DFT results

r2SCAN+SOC gives a neutral missing Ag atom (12-fold site) in Ag6Sn5 [C2/m] (33-atom supercell, Ag-rich conditions) (remark: doubtful: it includes the strain energy of another functional's geometry) a formation energy of 0.53 eV.
r2SCAN+SOC predicts that a neutral native Sb interstitial in Sc5Sb4Se [Immm] (30 atoms per supercell, pure elements as reference) (remark: doubtful: it includes the strain energy of another functional's geometry) has a formation energy of 3.33 eV.
optB88-vdW predicts that a neutral Pb-on-S antisite (site 1 of 3) in Pb4CdS5 [Immm] (30-atom cell, from the pure elements) (remark: doubtful: it includes the strain energy of another functional's geometry) has a formation energy of 3.90 eV.
MACE-MPA-0 (machine-learned potential) predicts that a neutral missing N atom (next to 3 Al) in YGaAl2N4 [Pm] (32 atoms per supercell, pure elements as reference) has a formation energy of 4.41 eV.
r2SCAN+SOC predicts that a neutral missing Sb atom in La4SbN2 [P21/m] (28 atoms per supercell, pure elements as reference) (remark: doubtful: it includes the strain energy of another functional's geometry) has a formation energy of 3.72 eV.
MACE-MPA-0+D3(BJ) (machine-learned potential) gives a neutral missing P atom (site 3 of 8) in In2Ga5AlP8 [P3m1] (48 atoms per supercell, pure elements as reference) a formation energy of 0.82 eV.
AM05 predicts that a neutral Ta-on-W antisite defect in TaNbWMo [Cmm2] (36 atoms per supercell, pure elements as reference) (remark: doubtful: it includes the strain energy of another functional's geometry) has a formation energy of -0.08 eV.
SevenNet-l3i5 (machine-learned potential) predicts that a neutral As-on-Ag antisite defect in Li2CaAg2As2 [R-3m] (28 atoms per supercell, pure elements as reference) has a formation energy of 0.85 eV.
GGA-PBEsol predicts that a neutral Zr vacancy (site 1 of 3) in Zr2S3 [P-31c] (40-atom cell, S-rich) has a formation energy of -0.68 eV.
GGA-PBEsol gives a neutral missing As atom (site 3 of 7) in Ga4Al4As7Sb [Cm] (32 atoms per supercell, pure elements as reference) a formation energy of 3.46 eV.
r²SCAN predicts that a neutral native Al interstitial in La2CuAl3 [P63/mmc] (36 atoms per supercell, pure elements as reference) has a formation energy of 1.60 eV.
r2SCAN+SOC predicts that neutral H in an interstitial position in In4NAs2Sb [R3m] (32 atoms per supercell, pure elements as reference) (remark: doubtful: it includes the strain energy of another functional's geometry) has a formation energy of -1.52 eV.
LDA predicts that a neutral native Y interstitial in CaYSc2Se4 [P2/m] (32 atoms per supercell, pure elements as reference) (remark: doubtful: it includes the strain energy of another functional's geometry) has a formation energy of 2.70 eV.
HSE06 predicts that a neutral missing Zn atom in SrPd2ZnGa [I-4m2] (25 atoms per supercell, pure elements as reference) (remark: doubtful: it includes the strain energy of another functional's geometry) has a formation energy of 0.88 eV.
PET-OMAD-S (machine-learned potential) gives a neutral missing As atom (site 2 of 2) in La8As5P [I-4] (28 atoms per supercell, pure elements as reference) a formation energy of 2.89 eV.
HSE06 predicts that a neutral missing Ir atom (site 2 of 3) in Ca2Ir4ZnP3 [P-4m2] (30 atoms per supercell, pure elements as reference) (remark: doubtful: it includes the strain energy of another functional's geometry) has a formation energy of 1.87 eV.
GGA-PBEsol predicts that a neutral Al-on-Bi antisite defect in Hf3Zr3AlBi2 [P-62m] (27 atoms per supercell, pure elements as reference) has a formation energy of 0.50 eV.
r²SCAN gives a neutral missing Ir atom in CaNb2Ir2 [I4/mmm] (25 atoms per supercell, pure elements as reference) a formation energy of 4.61 eV.
LDA gives a neutral missing Pb atom (next to 3 S and 3 Te) in Pb2STe [P-1] (32 atoms per supercell, pure elements as reference) (remark: doubtful: it includes the strain energy of another functional's geometry) a formation energy of 1.80 eV.
mBEEF predicts that a neutral N vacancy (site 1 of 3) in Y2Sc3AlN6 [C2] (48-atom cell, from the pure elements) (remark: doubtful: it includes the strain energy of another functional's geometry) has a formation energy of 3.48 eV.
WC predicts that a neutral missing Ge atom (next to 2 Ge and 2 Si) in Si3Ge2Sn [P1] (48 atoms per supercell, pure elements as reference) (remark: doubtful: it includes the strain energy of another functional's geometry) has a formation energy of 0.75 eV.
HSE06 gives a neutral native Sn interstitial in SnSi13 [Imm2] (28-atom supercell, Si-rich conditions) (remark: doubtful: it includes the strain energy of another functional's geometry) a formation energy of 3.43 eV.
r2SCAN+SOC predicts that a neutral missing Se atom (5-fold site) in La3Y3ScSe8 [R-3m] (30 atoms per supercell, pure elements as reference) (remark: doubtful: it includes the strain energy of another functional's geometry) has a formation energy of 4.77 eV.
r2SCAN+D3(BJ) predicts that a neutral La-on-Cu antisite defect (4-fold site) in LaCu7O12 [Im-3] (40 atoms per supercell, pure elements as reference) has a formation energy of -5.53 eV.
LDA gives a neutral Zn-on-Al antisite in Zn4Al3 [P63/m] (28-atom cell, Al-rich) (remark: doubtful: it includes the strain energy of another functional's geometry) a formation energy of -0.12 eV.
HSE06 gives a neutral Ni-on-Ti antisite defect in TiNi2Ga [P4/mmm] (32 atoms per supercell, pure elements as reference) (remark: doubtful: it includes the strain energy of another functional's geometry) a formation energy of 0.66 eV.
SevenNet-l3i5 (machine-learned potential) predicts that a neutral missing Zr atom in Zr2Nb2Pd [I4/mmm] (25 atoms per supercell, pure elements as reference) has a formation energy of 2.58 eV.
TPSS gives a neutral Pd-on-Y antisite defect in Y3PdAl5 [P31m] (27 atoms per supercell, pure elements as reference) (remark: doubtful: it includes the strain energy of another functional's geometry) a formation energy of 1.76 eV.
rev-vdW-DF2 gives neutral H in an interstitial position in BaCu2GeS4 [P3121] (24 atoms per supercell, pure elements as reference) (remark: doubtful: it includes the strain energy of another functional's geometry) a formation energy of 1.01 eV.
r²SCAN gives a neutral missing Te atom in Cu2MoTe4 [I-4] (35 atoms per supercell, pure elements as reference) (remark: doubtful: it includes the strain energy of another functional's geometry) a formation energy of 2.68 eV.
PET-OMat-S (machine-learned potential) predicts that a neutral Bi-on-Ga antisite defect in ZnGaBi [F-43m] (24 atoms per supercell, pure elements as reference) has a formation energy of 0.50 eV.
LDA gives a neutral Sc vacancy (6-fold site) in Sc2ZnO4 [R3m] (28-atom cell, from the pure elements) (remark: doubtful: it includes the strain energy of another functional's geometry) a formation energy of 14.04 eV.